First-principles data

Q: What does LAK give for Zr3S4Te2 (P3m1)?
A: The average DOS within approximately ±0.2 eV of the Fermi level is 0.191 states/eV per atom.

Task: estimate the HSE06 result for EuNiZnAl2 (I4mm).
Answer: average DOS within approximately ±0.2 eV of the Fermi level 0.517 states/eV per atom, spin polarization P close to the Fermi level 3.86 %, GH 26.98 GPa, aggregate Young's modulus Y (VRH) 71.23 GPa, second-order elastic constant C11 94.68 GPa and second-order elastic constant C12 40.38 GPa

Q: What does MS0 give for MgZrMn4 (F-43m)?
A: The average DOS within approximately ±0.2 eV of the Fermi level is 0.992 states/eV per atom.

Task: estimate the r2SCAN+SOC result for Ag8Al (I4/mmm) ((110) in-plane biaxial strain of +3%, no out-of-plane cell relaxation).
Answer: average DOS within approximately ±0.2 eV of the Fermi level 0.274 states/eV per atom, E_strained − E_unstrained 19.59 meV/atom and half-trace of the in-plane stress tensor (compression negative) 5.608 GPa